Simulation summary

According to HSE06 ΔSCF on r2SCAN geometries, an In atom (neighbours O at 2.17, 2.21, 2.24, 2.25 and 2.26 Å; H at 1.85 Å; nearest metal Ga at 3.20 Å; 1.85 Å from the defect) at an O vacancy with one H 3.7 Å away (charge -1; as H on metal; the missing O was bonded to 4 In; the metals nearest to the vacant site are Ga at 1.7 Å, In at 1.7 Å, In at 1.8 Å, In at 3.2 Å and Zn at 3.6 Å) in amorphous mixed oxide of indium, gallium and zinc in the atomic proportions 4:1:1 (remark: not checked against measurements; a learned potential made the glass; it may ionize in a larger cell; metals trap two of the electrons, and in HSE06 such forms are almost never as stable as charge +1; without the cell's charged background, about 0.2 eV higher per unit of positive charge) has an In 3d XPS binding energy shift vs. the mean over In atoms in the defect-free film of -0.09 eV. At the r2SCAN ΔSCF level, an In atom (with a share of the trapped electrons; neighbours O at 2.09, 2.15, 2.21 and 2.22 Å; nearest metal Ga at 2.62 Å; 3.38 Å from the defect) at an O vacancy holding one H (charge -1; as H on metal; the missing O was bonded to 2 In and 1 Ga; nearest metals In at 1.9 Å, In at 2.0 Å, Ga at 2.8 Å, In at 3.4 Å and In at 3.4 Å) in amorphous indium gallium oxide with an atomic In:Ga ratio of 2:1 (remark: not checked against measurements; a learned potential made the glass; it may ionize in a larger cell; metals trap two of the electrons, and in HSE06 such forms are almost never as stable as charge +1; includes a lasting rearrangement of the glass; without the cell's charged background, about 0.2 eV higher per unit of positive charge) shows an In 3d XPS binding energy shift vs. the mean over In atoms in the defect-free film of -0.70 eV. According to LAK ΔSCF on r2SCAN geometries, an In atom (neighbours O at 2.09, 2.12, 2.19 and 2.21 Å; H at 1.86 Å; nearest metal In at 3.33 Å; 1.86 Å from the defect) at an O vacancy holding one H (charge -1; as H on metal; the missing O was bonded to 4 In; nearest metals In at 2.0 Å, In at 2.1 Å, In at 2.3 Å, In at 2.4 Å and In at 3.8 Å) in amorphous In-Ga oxide (In:Ga = 1:1) (remark: not checked against measurements; a learned potential made the glass; it may ionize in a larger cell; metals trap two of the electrons, and in HSE06 such forms are almost never as stable as charge +1; without the cell's charged background, about 0.2 eV higher per unit of positive charge) has an In 3d XPS binding energy shift vs. the mean over In atoms in the defect-free film of -0.08 eV. According to r2SCAN ΔSCF, an In atom (neighbours O at 2.05, 2.16, 2.16, 2.19 and 2.25 Å; nearest metal In at 3.02 Å; 2.42 Å from the defect) at an O vacancy (charge +2; the missing O was bonded to 2 In and 2 Zn; nearest metals Zn at 2.0 Å, In at 2.2 Å, Zn at 2.3 Å, In at 2.4 Å and In at 3.6 Å) in amorphous indium zinc oxide with an atomic In:Zn ratio of 2:1 (remark: not checked against measurements; a learned potential made the glass; includes a lasting rearrangement of the glass; without the cell's charged background, about 0.2 eV higher per unit of positive charge) has an In 3d XPS binding energy shift vs. the mean over In atoms in the defect-free film of 0.45 eV.